First-principles data

1. Ba6Cr5O15 (R32): r²SCAN magnetic moment per atom 0.5 μ_B/atom
2. orthorhombic Zn₅Se₃Te₂ (Imm2, orthorhombic), -1% axial strain in the [001] direction: Stillinger-Weber (force field) total energy per atom referenced to zero strain 0.525 meV atom⁻¹, tension-positive uniaxial stress -0.659 GPa
3. tetragonal WVN₂Se₂ (P4/mmm, tetragonal), +3% biaxial strain parallel to (001): PBE+D3(BJ) largest single-site spin moment (m_max) 1.110 μ_B, total energy per atom referenced to zero strain 42.55 meV atom⁻¹, average in-plane normal stress (+ tensile, − compressive) 15.35 GPa
4. orthorhombic In₄P₃As (Amm2, orthorhombic): SevenNet-l3i5 (machine-learned potential) lowest ω_opt(Γ) (< 0 if imaginary) 56.20 1/cm
5. orthorhombic Sn₂MoNbS₈ (Pmm2, orthorhombic), +1.5% biaxial strain parallel to (010): PBE+D3(BJ) a 3.466 angstrom, b 11.51 angstrom, cell length c 6.264 angstrom, volumetric mass density 4.536 g/cm³, average nearest-neighbor distance 2.478 angstrom, d_min(Nb–first shell) 2.472 angstrom
6. orthorhombic Nb₂RbO₅ (Cmmm, orthorhombic): GGA-PBEsol atomic volume 13 Å³/atom
7. rhombohedral GeSi₃ (R3m, rhombohedral), under 1.5 GPa: PET-OMAD-S (machine-learned potential) atomic volume 20 Å³/atom
8. orthorhombic W₂S₃Se (Pmm2, orthorhombic): DFT-LDA (remark: doubtful: it includes the strain energy of another functional's geometry) formation energy per atom -1.0 eV per atom
9. monoclinic PtTiSe₄ (P2/m, monoclinic): GGA-PBE (remark: doubtful) electronic density of states near the Fermi level (within about 0.2 eV) 0.251 states/eV per atom
10. Sr2TiPbO6 (P4/mmm), at 3 GPa: GGA-PBEsol atomic volume 14 Å³/atom
11. hexagonal MoKAsCl₂ (P-6m2, hexagonal): r²SCAN magnetic moment per atom 0.3 μ_B/atom
12. orthorhombic MgCaSi (Pnma, orthorhombic), +1.6% axial strain in the [001] direction: PET-OMat-S+D3(BJ) (machine-learned potential) total energy per atom referenced to zero strain 1.427 meV atom⁻¹, tension-positive uniaxial stress 1.281 GPa